- ordered Sc<sub>0.5</sub>In<sub>0.5</sub>N (110) (P4/mmm), 9.1 Å film: PBEsol ionisation energy 3.86 eV